AlCuLa2O6 (R-3), gap: HSE06, wavelength: 365, period: 100, width: 30, height: 150
functional: r²SCAN with the gap of HSE06, with independent particles
film refractive index at 365 nm: 2.55
film extinction coefficient at 365 nm: 1.26